DFT results

| Formula | Symmetry | Case | Method | Remark | Result |
|---|---|---|---|---|---|
| barium erbium nickel oxide BaEr$_2$NiO$_5$ | Immm, no. 71 | - | PBEsol+DMFT | - | maximum PM-phase persistent d-shell moment 1.822 Bohr magnetons; max. d-shell μ$_{inst}$ 1.878 Bohr magnetons |
| sodium manganese chloride Na$_2$Mn$_3$Cl$_8$ | R$\bar{3}$m, no. 166 | selenium-for-chlorine substitution (Se$_{\mathrm{Cl}}$) (3-fold site), sublattice concentration 1/16 | PBEsol+DMFT | - | maximum PM-phase persistent d-shell moment 4.873 Bohr magnetons; max. d-shell μ$_{inst}$ 4.885 Bohr magnetons |
| PdPtGe | P4/nmm | - | PBEsol+DMFT | - | maximum PM-phase persistent d-shell moment 0.010 Bohr magnetons; max. d-shell μ$_{inst}$ 0.712 Bohr magnetons; quasi-particle mass in units of the bare band mass 1.016 |
| Fe2P2O7 | - | (010) film, about 12 Å thick, with Co for the outermost Fe | PBEsol+DMFT | - | maximum PM-phase persistent d-shell moment 3.864 Bohr magnetons; max. d-shell μ$_{inst}$ 3.882 Bohr magnetons |
| vanadium ruthenium silicide VRu$_4$Si$_3$ | P4/mmm, no. 123 | neutral ruthenium antisite on the vanadium site (Ru$_{\mathrm{V}}$), supercell of 32 atoms | PBEsol+DMFT | - | maximum PM-phase persistent d-shell moment 0.990 Bohr magnetons; max. d-shell μ$_{inst}$ 1.974 Bohr magnetons |
| tin zinc chromium selenide SnZnCrSe$_4$ | Imma, no. 74 | indium-for-tin substitution (In$_{\mathrm{Sn}}$), sublattice concentration 1/4 | PBEsol+DMFT | - | maximum PM-phase persistent d-shell moment 3.569 Bohr magnetons; max. d-shell μ$_{inst}$ 3.746 Bohr magnetons |
| Mo2 S1 Se2 Te1 | P$\bar{6}$m2, no. 187 | - | PBEsol+DMFT | - | maximum PM-phase persistent d-shell moment 0.037 Bohr magnetons; max. d-shell μ$_{inst}$ 1.764 Bohr magnetons |
| Rb2CoS2 | Ibam | - | PBEsol+DMFT | not the ground state | maximum PM-phase persistent d-shell moment 2.152 Bohr magnetons; max. d-shell μ$_{inst}$ 2.284 Bohr magnetons |
| ordered Ta$_{0.5}$Nb$_{0.5}$W (110) | Fm$\bar{3}$m, no. 225 | film thickness 4.5 Å | PBEsol+DMFT | - | maximum PM-phase persistent d-shell moment 0.094 Bohr magnetons; max. d-shell μ$_{inst}$ 1.718 Bohr magnetons; quasi-particle mass in units of the bare band mass 1.026 |
| manganese cobalt phosphide MnCoP$_6$ | C2/m, no. 12 | - | PBEsol+DMFT | doubtful: differences from other cells or methods may come from unequal k-meshes, smearings or other settings | maximum PM-phase persistent d-shell moment 1.965 Bohr magnetons; max. d-shell μ$_{inst}$ 2.465 Bohr magnetons |
| magnesium zinc nickel oxide Mg$_4$Zn$_3$NiO$_8$ | P3m1, no. 156 | - | PBEsol+DMFT | - | maximum PM-phase persistent d-shell moment 1.908 Bohr magnetons; max. d-shell μ$_{inst}$ 1.933 Bohr magnetons |
| vanadium molybdenum oxide V$_2$MoO$_6$ | P4$_2$/mnm, no. 136 | - | PBEsol+DMFT | - | maximum PM-phase persistent d-shell moment 0.584 Bohr magnetons; max. d-shell μ$_{inst}$ 1.651 Bohr magnetons; quasi-particle mass in units of the bare band mass 1.746 |
| zircon lutetium orthovanadate | - | - | PBEsol+DMFT | - | maximum PM-phase persistent d-shell moment 0.023 Bohr magnetons; max. d-shell μ$_{inst}$ 1.476 Bohr magnetons |
| calcium manganese nitride Ca$_2$MnN$_3$ | P$\bar{1}$, no. 2 | (001) surface, film thickness 11.5 Å | PBEsol+DMFT | - | maximum PM-phase persistent d-shell moment 0.957 Bohr magnetons; max. d-shell μ$_{inst}$ 2.002 Bohr magnetons |
| Co$_3$Pt$_4$Ni intermetallic | I4/mmm, no. 139 | (100) surface, film thickness 3.8 Å | PBEsol+DMFT | - | maximum PM-phase persistent d-shell moment 1.897 Bohr magnetons; max. d-shell μ$_{inst}$ 2.023 Bohr magnetons |
| barium iron selenide BaFe$_2$Se$_4$ | I4/m, no. 87 | - | PBEsol+DMFT | not the ground state | maximum PM-phase persistent d-shell moment 1.192 Bohr magnetons; max. d-shell μ$_{inst}$ 2.129 Bohr magnetons; quasi-particle mass in units of the bare band mass 2.486 |